Simulation summary

At the HSE level, an O vacancy with added F near the interface of amorphous Al2O3 on amorphous SiO2 (0.6 Å into the amorphous Al2O3 from interface 1) (remark: one site in one model; one charge is only metastable; the glass itself may hold the carrier; includes a wider rearrangement of the stack; an unsure charge correction; this method missed its lab check) shows a transition level above valence band of amorphous Al2O3 (+1/0) of 5.61 eV.
According to HSE, a single O vacancy in the near-interface region of an amorphous Al$_{2}$O$_{3}$/($\bar{2}$01)-oriented β-Ga$_{2}$O$_{3}$ structure (6.0 Å into the β-Ga2O3 from interface 2, at a site bonded to 4 Ga) (remark: one site in one model; a metastable level; this method missed its lab check) has a transition level above valence band of amorphous Al2O3 (+1/0) of 2.11 eV and a transition level below conduction band of amorphous Al2O3 (+1/0) of 3.32 eV.
At the HSE level, substitutional indium (In_Al) near the interface in an amorphous Al$_{2}$O$_{3}$-on-InGaZnO$_{4}$ stack, both layers amorphous (0.2 Å into the amorphous InGaZnO4 from interface 1, at a site bonded to 5 O) (remark: one site in one model; a metastable level; this method missed its lab check) shows a transition level above valence band of amorphous Al2O3 (+1/0) of 0.54 eV and a transition level below conduction band of amorphous Al2O3 (+1/0) of 4.90 eV.